formula  symmetry  method  result
tetragonal RbGa3  I-4m2, no. 119  r2SCAN+rVV10  bulk modulus 40 GPa
orthorhombic Ti63Bi  Fmm2, no. 42  r2SCAN meta-GGA  bulk modulus 117 GPa
NbSi  Cmcm  r2SCAN meta-GGA  net spin moment 0.00 Bohr magnetons per atom
monoclinic Ba3CuZn3  C2/m, no. 12  r2SCAN+rVV10  density ρ 5.35 g/cm³; ΔE vs. competing phases 50 meV per atom; cohesive energy 2.38 eV atom⁻¹; electronic density of states at the Fermi level N(EF) 0.72 per eV per atom
tetragonal Ba5Sb2O2  P4/mmm, no. 123  r2SCAN meta-GGA  mean atomic volume 33.7 Å³/atom
Mg2ZnS3  Fdd2  r2SCAN meta-GGA  density ρ 2.69 g/cm³; ΔE vs. competing phases 31 meV per atom; cohesive energy 3.71 eV atom⁻¹
tetragonal Zn2SiSe4  I-4, no. 82  r2SCAN meta-GGA  density ρ 4.84 g/cm³; ΔE vs. competing phases 23 meV per atom; cohesive energy 3.22 eV atom⁻¹
tetragonal K2ZnGeTe4  I-42m, no. 121  QSGW  calculated energy band gap 1.82 eV
monoclinic Cu2Al2Te3Se (101)  C2, no. 5  the study of adsorption in HSE06+D4 (starting from r2SCAN+rVV10's structures)  ΔE_ads of C (HSE06-D4) 4.51 eV
trigonal Ba7PbAl16O32  P3, no. 143  r2SCAN0  calculated minimum direct band gap 7.09 eV; density ρ 4.28 g/cm³; ΔE vs. competing phases 8 meV per atom
perovskite CaTaO2N  -  r2SCAN meta-GGA  ΔHf -2.62 eV atom⁻¹
Ca2MgWO6  P21/c  r2SCAN meta-GGA  net spin moment 0.00 Bohr magnetons per atom